{"formula": "Cd3Al2GaAs3Se3", "sg": "Cm", "xc": "r2SCAN meta-GGA", "electron band mass [m₀]": 0.10}
{"formula": "InRhF6", "sg": "C2/m", "case": "sheet, 2 layers thick", "xc": "optB88-vdW", "electron band mass [m₀]": 1.56}
{"formula": "Ir4BiSb3Se4", "sg": "R3", "xc": "DFT (PBEsol)", "electron band mass [m₀]": 0.26}
{"formula": "ZnTe", "sg": "R-3m", "case": "sheet, 3 layers thick", "xc": "rVV10", "electron band mass [m₀]": 0.07}
{"formula": "SrBiSe2F", "sg": "P4/nmm", "case": "sheet, 2 layers", "xc": "rVV10", "electron band mass [m₀]": 0.11}
{"formula": "Pb4TeSO10", "sg": "Cm", "xc": "r2SCAN+rVV10", "electron band mass [m₀]": 0.55}
{"formula": "K4AgAu3C8", "sg": "Fmmm", "xc": "rMS-RPBEl", "electron band mass [m₀]": 0.34}
{"formula": "Li2Ba2SbBi", "sg": "P-6m2", "xc": "DFT-LDA", "electron band mass [m₀]": 0.33}
{"formula": "LiSrMgSiN3", "sg": "C2/m", "xc": "r2SCAN meta-GGA", "remark": "doubtful", "electron band mass [m₀]": 0.42}
{"formula": "ScInCrF6", "sg": "C2", "xc": "DFT (PBEsol)", "remark": "doubtful", "electron band mass [m₀]": 4.30}
{"formula": "In3Al2P5", "sg": "C2", "xc": "DFT (PBEsol)", "electron band mass [m₀]": 0.12}
{"formula": "Al2Ga2PAs2Sb", "sg": "P1", "xc": "DFT (PBEsol)", "electron band mass [m₀]": 0.12}
{"formula": "Ru2SbAsS2", "sg": "P2_1", "xc": "r2SCAN meta-GGA", "electron band mass [m₀]": 1.00}
{"formula": "CaPb2SnTe4", "sg": "P2/m", "xc": "mBEEF", "remark": "doubtful", "electron band mass [m₀]": 0.13}
{"formula": "HgPF6Br", "sg": "P1", "xc": "PBEsol+D3", "electron band mass [m₀]": 0.47}
{"formula": "Ga2Al3PSb2As2", "sg": "C2", "xc": "r2SCAN meta-GGA", "electron band mass [m₀]": 0.15}
{"formula": "WSTe", "sg": "Pm", "case": "sheet, 2 layers thick", "xc": "rVV10", "electron band mass [m₀]": 0.47}
{"formula": "Sr5CaAs4P2", "sg": "Amm2", "xc": "BEEF-vdW", "remark": "doubtful: the gap is so narrow that the bands may be inverted", "electron band mass [m₀]": 0.22}
{"formula": "K4ICl3", "sg": "Pm-3m", "xc": "DFT (PBEsol)", "electron band mass [m₀]": 0.41}
{"formula": "Zn3HgSe4", "sg": "Cm", "xc": "HSE06 hybrid DFT", "electron band mass [m₀]": 0.11}
{"formula": "YAuO2", "sg": "R-3m", "xc": "r2SCAN+D3(BJ)", "electron band mass [m₀]": 0.41}
{"formula": "Rb3TcO4", "sg": "I-42m", "xc": "DFT (PBEsol)", "electron band mass [m₀]": 1.47}
{"formula": "Sc6InGaAl4N12", "sg": "Cm", "xc": "r2SCAN meta-GGA", "remark": "doubtful", "electron band mass [m₀]": 1.21}
{"formula": "Rb2AgAuH6", "sg": "I4/mmm", "xc": "r2SCAN meta-GGA", "remark": "doubtful", "electron band mass [m₀]": 0.84}
{"formula": "SrPbSe2", "sg": "R-3m", "xc": "MS0", "electron band mass [m₀]": 0.25}
{"formula": "BaZrNb2O8", "sg": "P-3m1", "xc": "r2SCAN+D3(BJ)-ATM", "electron band mass [m₀]": 0.98}
{"formula": "TaVSe5", "sg": "Pmn21", "xc": "r2SCAN+D3(BJ)", "electron band mass [m₀]": 0.97}
{"formula": "Cd2Zn3S3Se2", "sg": "Imm2", "xc": "HSEsol+SOC", "electron band mass [m₀]": 0.15}
{"formula": "Cs2MnBr6", "sg": "Fm-3m", "xc": "r2SCAN+rVV10", "electron band mass [m₀]": 0.78}
{"formula": "AgInSeSO8", "sg": "Cm", "xc": "DFT (PBEsol)", "electron band mass [m₀]": 0.46}
{"formula": "YGaI4", "sg": "C2/m", "case": "sheet, 2 layers thick", "xc": "r2SCAN+rVV10", "remark": "doubtful: the result may have an error that comes from the set-up or the analysis", "electron band mass [m₀]": 0.69}
{"formula": "Sr2ZrPbO6", "sg": "R3", "xc": "HSE06 hybrid DFT", "electron band mass [m₀]": 0.46}